α-cristobalite SiO2 cut along the (101) plane and hydroxylated to 4.9 Q³ Si–OH groups per nm², etch step (*O)3Ge(OH) + HF(g) + H2O(g) → (*O)3GeF + H2O(g) + H2O(g) (HF replacing OH, with H2O as the proton's relay; Ge in place of the reacting Si atom), 1.63 nm² surface cell
functional: HSE06-D3(BJ)//r2SCAN+rVV10 with a CCSD(T) cluster correction
remark: not checked against measurements
co-adsorption energy of the two reactant molecules (negative if bound): -1.15 eV
E(separated products) − E(separated reactants): -0.08 eV
energy of the adsorbed products relative to the separated reactants: -1.09 eV
energy to remove the two co-adsorbed product molecules to the gas phase: 1.00 eV

Ge(100)(2×1) with two H atoms per dimer (one on each Ge), etch step (*Ge)2(*GeH)GeH + H2O(g) + H2O(g) → (*Ge)(*GeH)GeH(OH) + *GeH + H2O(g) (H2O breaking the Ge-Ge back bond, with a second H2O as the proton's relay), 1.28 nm² surface cell
functional: RPBE//r2SCAN+rVV10
remark: not checked against measurements
co-adsorption energy of the two reactant molecules (negative if bound): 0.09 eV
E(separated products) − E(separated reactants): 1.06 eV
energy of the adsorbed products relative to the separated reactants: 1.10 eV
E_des of the gaseous product: -0.03 eV

Si0.5Ge0.5(100)-(2×1), with one H on each dimer atom, etch step (*Ge)(*GeH)(*Si)SiH + HF(g) + H2O(g) → (*Ge)(*GeH)(*Si)SiF + H2(g) + H2O(g) (HF replacing H, with H2O as the proton's relay), at a site where one Si atom starts bonded to H at 1.49, Si at 2.36, Ge at 2.40, Ge at 2.45 Å, 1.22 nm² cell
functional: ωB97M-V//r2SCAN+rVV10 with a CCSD(T) cluster correction
remark: not checked against measurements; one random arrangement of the alloy
co-adsorption energy of both molecules before reaction (negative if bound): -0.66 eV
E_rxn, isolated reactants to isolated products: -0.93 eV
reaction energy before product desorption, relative to the separated reactants: -1.34 eV
co-desorption energy of the two gaseous products: 0.41 eV

β-Si3N4(0001) surface with 6.0 NH2/nm² and 6.0 NH/nm², reaction N-BCl2* + NH3 + NH3 → N-BCl(NH2)* + NH3·HCl (co-reactant's ligand exchange; following N-H* + BCl3 → N-BCl2* + HCl; the grafted B is bonded to one NH of the surface), 1.50 nm² surface cell
functional: RPBE//r2SCAN+rVV10
remark: not checked against measurements
co-adsorption energy of both molecules before reaction, negative if bound: -0.55 eV
reaction energy ΔE, separated reactants → adsorbed products (before desorption): -0.54 eV

bixbyite-structure In2O3(111) fluorinated to 10.1 F per nm², etch step *InF4 + *O + HF(g) + HF(g) → *InF4-F + *O-H + HF(g) (HF splitting its H-F bond over InF4 and O, with a second HF as the proton's relay), 1.78 nm² surface cell
functional: rev-vdW-DF2//r2SCAN+rVV10
remark: not checked against measurements; other bonds change too; the surface has many forms, and lower ones may exist
co-adsorption energy of both molecules before reaction (negative if bound): -1.69 eV

Si(100)-(2×1) passivated with one H per dimer atom (two per dimer), etch step (*Si)2(*SiH)SiH + H2O(g) + H2O(g) → (*Si)2(*SiH)Si(OH) + H2(g) + H2O(g) (H2O replacing H, with a second H2O as the proton's relay), 1.18 nm² surface cell
functional: r2SCAN+rVV10
remark: not checked against measurements
co-adsorption energy of both molecules before reaction (negative if bound): -0.66 eV
E_rxn, isolated reactants to isolated products: -0.60 eV
reaction energy before product desorption, relative to the separated reactants: -1.07 eV
co-desorption energy of the two gaseous products: 0.47 eV

fluorinated α-Al2O3(0001), with 15.3 bridging F per nm², etch step *AlF3 + *O + HF(g) + HF(g) → *AlF3-F + *O-H + HF(g) (HF splitting its H-F bond over AlF3 and O, with a second HF as the proton's relay), 1.37 nm² surface cell
functional: HSE06-D3(BJ)//r2SCAN+rVV10
remark: not checked against measurements
co-adsorption energy of both molecules before reaction (negative if bound): -0.49 eV

hydroxylated (-111) surface of monoclinic HfO2, with 2.3 terminal OH, 2.3 bridging OH and 2.3 H2O per nm², etch step *Hf + *OH + HF(g) + H2O(g) → *Hf-F + H2O(g) + H2O(g) (HF turning OH into H2O, with H2O as the proton's relay), 1.31 nm² surface cell
functional: rev-vdW-DF2//r2SCAN+rVV10
remark: not checked against measurements
co-adsorption energy of both molecules before reaction (negative if bound): -1.58 eV
E_rxn, isolated reactants to isolated products: -0.29 eV
minimum ΔE_rxn over the sites sampled (separated reactants → separated products): -0.46 eV
reaction energy before product desorption, relative to the separated reactants: -2.01 eV